Simulation summary

Calculations on the reaction O-Hf(OMe)3* → O-HfH(OMe)2* + H2C=O (β-hydride elimination; following O-H* + Hf(OMe)4 → O-Hf(OMe)3* + MeOH; the grafted Hf is bonded to one O and one OH of the surface) on OH-terminated α-cristobalite SiO2(101), 4.9 single SiOH/nm² (1.63 nm² simulation cell) with transition-state theory on r²SCAN+rVV10 (remark: not checked against measurements; the products lie above the transition state; the saddle may be that of another motion) yield a log10 of the rate constant of crossing the barrier in s⁻¹ (100 °C) of -18.7, a log10 of the rate constant of crossing the barrier in s⁻¹ (200 °C) of -12.0, a log10 of the rate constant of crossing the barrier in s⁻¹ (300 °C) of -7.7 and a log10 of the rate constant of crossing the barrier in s⁻¹ (400 °C) of -4.6. With DFT (r2SCAN), we obtain for a magnesium interstitial in zircon-type HfSiO4 (remark: this charge state isn't settled) a distance from the Mg atom to its nearest neighbour, O (charge -2) of 1.97 Å. With r²SCAN molecular dynamics, we obtain for one impact of a neutral 25 eV Ar atom on (100) surface of silicon, initially bare with p(2×2) buckled dimers, after addition of 13.5 fluorine atoms per square nanometer (incident along the normal, on a line that passes 1.99 Å from F 0.9 Å above the top and 1.23 Å from F 0.2 Å below the top, slab at 0 K, depths below the host's highest atom, negative above it) (remark: one trajectory, not a mean) a kinetic energy of the projectile (at 32.7 fs) of 14.28 eV, a kinetic energy of the projectile (at 40.5 fs) of 11.43 eV, a kinetic energy of the projectile (at 89.6 fs) of 1.52 eV, a kinetic energy of the projectile (at 161.6 fs) of 2.11 eV, a kinetic energy of the projectile (at 215.6 fs) of 2.69 eV and a kinetic energy of the projectile (at 269.6 fs) of 2.67 eV. Calculations on Ge-doped wurtzite GaN with Ge on 6.25% of cation sites and charge-compensating vacancies on 2.08% of cation sites (unstressed, one Ga44Ge3N48 SQS, uniform polarity inversion across the flat-layer hexagonal state) with r²SCAN+rVV10 (remark: not checked against measurements) yield a switching barrier of 451.7 meV per formula unit, an energy of the reversed state relative to the start, with the dopants left in place of -0.1 meV per formula unit and a spontaneous polarization (half the charge switched along c) of 134.8 μC/cm². With DFT (r2SCAN), we obtain for an O atom (bonded to 2 In and 1 Ga; 3.20 Å from the defect) at an O vacancy (charge 0; the missing O was bonded to 3 In; nearest metals In at 1.8 Å, In at 1.9 Å, In at 2.3 Å, Ga at 3.2 Å and Zn at 3.6 Å) in amorphous InGaZnO4 of low density (4.75 g/cm³) (remark: such values missed their lab check; a learned potential made the glass) a quadrupole coupling C_Q of ¹⁷O of 4.43 MHz and a field-gradient asymmetry η of 0.81. With optB88-vdW//rev-vdW-DF2, we obtain for CH3C(CH2)OH on Ir(211) (remark: the same calculation in rev-vdW-DF2 missed its lab check on binding energies) a harmonic free energy of adsorption at 10 Pa (200 °C) of -0.70 eV, a harmonic free energy of adsorption at 10 Pa (300 °C) of -0.43 eV and a harmonic free energy of adsorption at 10 Pa (400 °C) of -0.15 eV. With LAK on r²SCAN+rVV10 geometries, we obtain for 2H-WS2 (P63/mmc) substitutionally doped with arsenic to 5.7×10²⁰ cm⁻³ (1.56% of the sulfur sites) (bulk layered structure, periodically repeated neutral impurities, r2SCAN+rVV10 lattice of the pure host, spin-orbit coupling not included) (remark: not checked against measurements) a Fermi level below the valence band edge (undoped host with as many holes in jellium) of 0.368 eV. With ωB97M-V//ωB97X-D3(BJ), we obtain for the gas-phase dissociation SiF3(NH2)⁻ → SiF3 + NH2⁻ (remark: not checked against measurements; the ion is at best metastable; a dipole-bound anion wouldn't show in this basis) a dissociation energy at 0 K of 3.64 eV. With RPBE//rev-vdW-DF2, we obtain for bond scission in MoO(NH3)Cl2* to give MoOCl2* and NH3* on a β-Mo2N(001) slab terminated by Mo and N atoms an activation barrier from the adsorbed reactant of 0.74 eV. Calculations on Ga_Mo in free-standing monolayer 2H-MoS2 with dielectric-dependent range-separated hybrid r²SCAN (remark: such values missed their lab check) yield a transition level above valence band (-1/-2) of 2.50 eV, a transition level below conduction band (-1/-2) of 0.26 eV and a transition level relative to the vacuum level (-1/-2) of -4.16 eV. With r²SCAN+rVV10, we obtain for the reaction MoCl5 → MoCl4* + Cl* on Ru(0001), with a full layer of H in fcc hollows (1.01 nm² cell) a Bader charge of the reacting Ru atom at the transition state of 0.24 e, a Bader charge of the reacting Mo atom at the transition state of 1.90 e and a Bader charge of the reacting Cl atom at the transition state of -0.48 e. With CCSD(T)//ωB97X-D3(BJ), we obtain for cleavage of the WH–O bond in gas-phase W(O)H (remark: not checked against measurements; some of this molecule's thresholds have a large triples correction) a bond dissociation energy at 0 K of 7.18 eV. With PBEsol + Landauer transport, we obtain for the a fault with a vector of about [0.44 -0.38 0.5], which began as the Al-rich antiphase boundary on (2 1 0) with displacement vector 1/2[1 -1 1] in CsCl-type OsAl (remark: the same calculation in r2SCAN missed its lab check on pure metals' clean boundaries; it slid to another displacement vector as it relaxed) a specific resistance of 1.95 fΩ m², a mean electron reflection probability of 72.4 % and a Landauer conductance per area of 0.3707 ×10¹⁵ S/m². With hybrid DFT (HSE06), we obtain for a copper-on-gallium substitution in GaN (charge 0, spin 1, about Cs symmetry, nucleus: Ga with 4 N at 1.94 to 1.95 Å, 3.23 Å from the atom with the most spin, mean of 2 alike) (remark: the isotropic part lacks core polarization) a principal ⁶⁹Ga hyperfine value (smallest in size) of -23.8 MHz, a principal ⁶⁹Ga hyperfine value (middle in size) of -24.9 MHz and a principal ⁶⁹Ga hyperfine value (largest in size) of -26.2 MHz. Calculations on the ligand transfer O* + Hacnac → O-H* + acnac* (acnac = 4-iminopent-2-en-2-olate), which hands acnac to a top Zn atom (originally bonded to 3 O) on bare wz-ZnO(10-10) (in-plane supercell area: 1.34 nm2) with RPBE//r²SCAN+rVV10 (remark: not checked against measurements) yield an adsorption energy before reaction (negative if bound) of -0.44 eV, a reaction energy (from the separated reactants to the product) of -0.16 eV and a reaction energy (from the separated reactants to the product, in the surface's lowest form found) of -0.91 eV. Calculations on a free-standing 1.68 nm thick (10-10) film of MoP (space group P-6m2) (12 atomic layers, unlike faces with the top one P-terminated) with PBEsol + non-self-consistent spin-orbit coupling on rescaled r²SCAN geometries yield a density of states at the Fermi level of 0.519 states/(eV atom). Calculations on an N atom (in C5H9N2, which has no bond to the surface; bonded to 3 C; one of 2 alike) of reacted 1,3-dimethylimidazol-2-ylidene (turned into C5H9N2 (with H from the slab, with no bond to the surface)) on TiN(111), with a full layer of O in the places of the next N, and H on one O in three (coverage 1.08 per nm²) with r²SCAN ΔSCF on r²SCAN+rVV10 geometries (remark: its lab check passed, but had no case like this; an idealized termination; other products may be lower) yield an initial-state part of the N 1s shift (relative to the substrate's own line) of 4.04 eV. With DFT (r2SCAN), we obtain for an In atom (bonded to 6 O; 3.52 Å from the defect) at an O vacancy holding one H (charge -1; as H on metal; the missing O was bonded to 1 Ga and 3 Zn; nearest metals Zn at 1.7 Å, Zn at 1.8 Å, Zn at 2.3 Å, Ga at 2.8 Å and In at 3.5 Å) in amorphous mixed oxide of indium, gallium and zinc in the atomic proportions 1:2:1 (remark: not checked against measurements; a learned potential made the glass; metals trap two of the electrons, and in HSE06 such forms are almost never as stable as charge +1; without the cell's charged background, about 0.2 eV higher per unit of positive charge; with the core hole its sign may differ) an initial-state In 1s binding-energy shift (relative to its element's mean in the defect-free film) of -0.67 eV and an initial-state In 1s binding-energy shift (relative to the same atom without the defect) of -0.15 eV. Calculations on I41/amd TiO2 (anatase) as a freestanding (112) slab 6 cation layers thick (1 NH3 adsorbed on each surface per 29 Å² cell) with r²SCAN+rVV10 (remark: not checked against measurements; sensitive to the arrangement of H) yield a magnitude of the difference between its faces' vacuum levels of 0.01 eV and a change in ionisation energy from the bare film (from the bulk band edge, mean of both faces) of -1.90 eV. Calculations on AlMe3 adsorbed on amorphous HfO2 with 6.7 F per nm² (non-dissociative adsorption, θ = 0.84 nm⁻²) with RPBE-D3//r²SCAN+rVV10 (remark: not checked against measurements; one small patch, and a learned potential made the glass; counts from the monomer, though the vapour can be largely dimers; the surface is metastable, as it has a lower form) yield an adsorption energy (negative if bound) of -1.36 eV. With r²SCAN+rVV10, we obtain for AlMe2(OiPr) adsorbed on bare MgO(100) (non-dissociative adsorption, θ = 0.71 nm⁻²) a deformation energy of the surface of 0.55 eV, a deformation energy of the adsorbate of 0.81 eV, an interaction energy of the deformed adsorbate and surface of -4.05 eV and a nonlocal dispersion term of the adsorption energy of -0.50 eV. Calculations on the reaction NH* + O* → OH* + N* on Si-terminated NbSi2(10-12) with RPBE//rev-vdW-DF2 (remark: not checked against measurements; the surface itself rearranges) yield a reaction energy (each species adsorbed separately) of 0.73 eV. Calculations on the reaction Ga(CH3)3(g) → Ga(CH3)2* + CH3* (dissociative adsorption) at the two atoms of one dimer (bare As and bare As) on clean GaAs(001)-β2(2×4) (the dimer is a top one, 2.55 nm² cell) with transition-state theory on HSE06-D3(BJ)//r²SCAN+rVV10 (remark: r2SCAN+rVV10 missed its lab check on barriers; a barrierless path may exist) yield a log10 of the rate of crossing the barrier in s⁻¹ (from the gas at 1 Torr, per free site, 400 °C) of -4.3, a log10 of the rate of crossing the barrier in s⁻¹ (from the gas at 1 Torr, per free site, 550 °C) of -3.3, a log10 of the rate of crossing the barrier in s⁻¹ (from the gas at 1 Torr, per free site, 700 °C) of -2.6, a log10 of the rate constant of crossing the barrier in s⁻¹ (from the adsorbed state, 400 °C) of 2.4, a log10 of the rate constant of crossing the barrier in s⁻¹ (from the adsorbed state, 550 °C) of 4.3 and a log10 of the rate constant of crossing the barrier in s⁻¹ (from the adsorbed state, 700 °C) of 5.6. With DD-PBE0, we obtain for N on O's site in amorphous Ga-Zn oxide (Ga:Zn = 1:1) (at an O site originally bonded to Ga at 1.83 Å, Ga at 1.84 Å, Zn at 1.98 Å) (remark: a learned potential made the glass; not checked against measurements, and a related check on crystals missed; one site in one model) a transition level below conduction band (+1/-1) of 2.57 eV and a transition level above valence band (+1/-1) of 1.78 eV.